Computed values

formula  system  functional  remark  energy referenced to the polar Pca21 film [meV per formula unit]
non-polar orthorhombic (Pbcn) Hf0.5Zr0.5O2 with Ce on 6.25% of the cation sites  clamped to the polar phase's (111) plane at +3% biaxial strain, in its own lowest orientation, one quasi-random Hf15Zr15Ce2O64 cell  r2SCAN+rVV10  not checked against measurements  45.0
non-polar orthorhombic (Pbcn) HfO2  clamped to the polar phase's (101) plane at +2% biaxial strain, in its own lowest orientation  DFT-LDA  not checked against measurements  104.2
tetragonal (P42/nmc) ZrO2 doped with 6.25 at.% Ge (cation basis)  in-plane lattice fixed to the polar phase's (001) plane at -1% biaxial strain, most stable orientation of this phase, one Zr30Ge2O64 special quasirandom structure  DFT-LDA  the same calculation in r2SCAN+rVV10 missed its lab check  -28.0
HfO2 (polar orthorhombic Pca2₁) doped with Al on 6.25% of the cation sublattice and charge-balanced by vacancies on 1.56% of O sites  in-plane lattice fixed to the polar phase's (001) plane at -3% biaxial strain, most stable orientation of this phase, one Hf30Al2O63 special quasirandom structure  DFT-LDA  not checked against measurements  -58.8
monoclinic (P21/c) ZrO2 with Al on 6.25% of the cation sites and compensating vacancies on 1.56% of the O sites  clamped to the polar phase's (001) plane at -1% biaxial strain, in its own lowest orientation, one quasi-random Zr30Al2O63 cell  r2SCAN meta-GGA  not checked against measurements  -31.6
ZrO2 (polar orthorhombic Pca2₁) doped with Sc on 6.25% of the cation sublattice and charge-balanced by vacancies on 1.56% of O sites  in-plane lattice fixed to the polar phase's (111) plane at +1% biaxial strain, most stable orientation of this phase, one Zr30Sc2O63 special quasirandom structure  HSE06 on r2SCAN+rVV10 geometries  not checked against measurements  0.0
antipolar o-HfO2 (Pbca) with 3.12% Mg cation substitution compensated by 1.56% vacancies on the O sublattice  in-plane lattice fixed to the polar phase's (001) plane at -1% biaxial strain, most stable orientation of this phase, one Hf31MgO63 special quasirandom structure  r2SCAN+rVV10  not checked against measurements  -21.8
ZrO2 (polar orthorhombic Pca2₁) doped with Ca on 3.12% of the cation sublattice and charge-balanced by vacancies on 1.56% of O sites  in-plane lattice fixed to the polar phase's (111) plane at -2% biaxial strain, most stable orientation of this phase, one Zr31CaO63 special quasirandom structure  DFT-LDA  not checked against measurements  0.0
antipolar orthorhombic (Pbca) HfO2 with Sr on 3.12% of the cation sites and compensating vacancies on 1.56% of the O sites  clamped to the polar phase's (111) plane at +3% biaxial strain, in its own lowest orientation, one quasi-random Hf31SrO63 cell  HSE06 on r2SCAN+rVV10 geometries  not checked against measurements  -0.6
tetragonal (P42/nmc) Hf0.5Zr0.5O2 with Ti on 6.25% of the cation sites  clamped to the polar phase's (111) plane at +2% biaxial strain, in its own lowest orientation, one quasi-random Hf15Zr15Ti2O64 cell  r2SCAN meta-GGA  the same calculation in r2SCAN+rVV10 missed its lab check; the tetragonal cell is distorted, and is tetragonal only on average  15.6
antipolar orthorhombic (Pbca) Hf0.5Zr0.5O2 with Ca on 3.12% of the cation sites and compensating vacancies on 1.56% of the O sites  clamped to the polar phase's (111) plane at +3% biaxial strain, in its own lowest orientation, one quasi-random Zr16Hf15CaO63 cell  GGA-PBEsol  not checked against measurements  3.5
HfO2 (polar orthorhombic Pca2₁) doped with Ba on 3.12% of the cation sublattice and charge-balanced by vacancies on 1.56% of O sites  in-plane lattice fixed to the polar phase's (001) plane at +1% biaxial strain, most stable orientation of this phase, one Hf31BaO63 special quasirandom structure  GGA-PBEsol  not checked against measurements  -5.5